Computed values

When the conversion of adsorbed HCOOH to adsorbed COOH plus adsorbed hydrogen on Rh(211) covered beforehand by 1.7 hfac per nm² (1.78 nm² cell, hfac: hexafluoroacetylacetonate) is calculated with r2SCAN+rVV10//rev-vdW-DF2 (remark: the same calculation in rev-vdW-DF2 missed its lab check on clean surfaces' barriers; the layer has a lower arrangement that the search missed; the search may have missed a lower arrangement of the layer; the saddle is mainly another motion than the bond's breaking; the slab's lower magnetic state isn't used), the activation barrier from the adsorbed reactant is 0.50 eV and the reverse activation barrier from the separately adsorbed products is 1.23 eV. When the reaction NH* → H* + N* on Al/Co-terminated CoAl(110) precovered with 14.3 Al per nm² (supercell area of 0.91 nm²) is calculated with harmonic transition-state theory on optB88-vdW//rev-vdW-DF2 (remark: the same calculation in rev-vdW-DF2 missed its lab check on clean surfaces' barriers), the log10 of the forward rate constant in s⁻¹ (200 °C) is -3.4, the log10 of the forward rate constant in s⁻¹ (300 °C) is -0.5 and the log10 of the forward rate constant in s⁻¹ (400 °C) is 1.6. We ran r2SCAN+rVV10//rev-vdW-DF2 on the reaction MoCl5* → MoCl4* + Cl* on Si-terminated tetragonal MoSi2(112) precovered with 6.5 Cl per nm² (1.24 nm² cell) (remark: the same calculation in rev-vdW-DF2 missed its lab check on clean surfaces' barriers; the barrier may be far too high, as the path may not begin at the reactant's lowest pose; the saddle has no imaginary mode on a rigid slab; the surface itself rearranges; the layer rearranges into a higher form than its reference, and a lower one may exist; may include a further rebuilding of the surface; the saddle is mainly another motion than the bond's breaking; further bonds break past the saddle) and found that its energy of the transition state relative to the gas-phase reactant is 0.38 eV. When the reaction AlH2* + CuCl* → AlH2Cl* + Cu* on Al/Cu-terminated η2-CuAl(001) (axes b < c < a) is calculated with harmonic transition-state theory on RPBE//rev-vdW-DF2 (remark: the saddle is only one stage's, and another may be higher; DFT didn't follow the whole path), the log10 of the forward rate constant in s⁻¹ (200 °C, per site at unit coverages) is 9.3, the log10 of the forward rate constant in s⁻¹ (300 °C, per site at unit coverages) is 9.8, the log10 of the forward rate constant in s⁻¹ (400 °C, per site at unit coverages) is 10.2 and the log10 of the backward rate constant in s⁻¹ (300 °C, per site at unit coverages) is 10.0. We ran r2SCAN+rVV10 on the Mo/o-Hf$_{0.5}$Zr$_{0.5}$O$_{2}$/Mo stack in short circuit ((001)-oriented Pca2_1 film, (110)-oriented metal) (8 cation planes thick, ordered alloy, bcc Mo strained to fit the film, abrupt single-domain model, polarization counted from cubic fluorite, with Nb in place of the metal of the electrode's first plane at its top interface, polarized away from the top interface, at the interface that the polarization points toward) (remark: not checked against measurements) and found that its areal density of contacts from the film's Hf to the electrode's Mo is 13.9 per nm², its shortest length of contacts from the film's Hf to the electrode's Mo is 2.79 Å and its mean length of contacts from the film's Hf to the electrode's Mo is 3.24 Å. When the exchange reaction BH$_{2}$Br(g) + SiH$_{4}$(g) → BH$_{3}$(g) + SiH$_{3}$Br(g) is calculated with r2SCAN-D4//ωB97X-D3(BJ) (remark: not checked against measurements), the activation enthalpy at 298 K (from separated reactants, singlet path) is 36.0 kJ/mol. We ran ωB97M-V/SMD//B3LYP-D4 on the rupture of the Si–N linkage of Si(OH)F$_{2}$-NHSiH$_{3}$, a molecular model of silicon nitride, by F⁻ together with NH$_{4}$⁺ in aqueous medium (3 additional explicit water molecules, 1 M preassociated etchant, associative pathway) (remark: this method missed its lab check; ωB97M-V's Si-N barriers are far below those from measured etch rates) and found that its gas-phase electronic part of the Gibbs energy barrier at 25 °C is 29.2 kJ/mol, its continuum solvation part of the Gibbs energy barrier at 25 °C is 31.9 kJ/mol, its zero-point part of the Gibbs energy barrier at 25 °C is -14.4 kJ/mol, its thermal enthalpy part of the Gibbs energy barrier at 25 °C is -2.2 kJ/mol and its entropic (-TΔS) part of the Gibbs energy barrier at 25 °C is 4.0 kJ/mol. When the reaction Ge-Ge + HF → Ge-F + H-Ge of one molecule with one Ge-Ge bond in amorphous GeSe (at one 2.55 Å bond picked as typical, with the attacked Ge bonded to 2 Se and 2 Ge, and the leaving Ge to 3 Se and 1 Ge at angles of 105°, 115° and 132° to the bond) is calculated with transition-state theory on r2SCAN+rVV10 (remark: not checked against measurements; a learned potential made the glass; no tunnelling or back reaction), the log10 of the prefactor in s⁻¹ (including the zero-point term, 25 °C) is 14.0, the log10 of the rate constant in s⁻¹ (once the molecule is beside the bond, 400 °C) is 6.1, the log10 of the rate per bond in s⁻¹ (in equilibrium with the gas at 1 bar, 400 °C) is -3.3, the log10 of the prefactor in s⁻¹ (including the zero-point term, 400 °C) is 13.5, the log10 of the rate constant in s⁻¹ (once the molecule is beside the bond, 900 °C) is 9.1 and the log10 of the rate per bond in s⁻¹ (in equilibrium with the gas at 1 bar, 900 °C) is 0.7.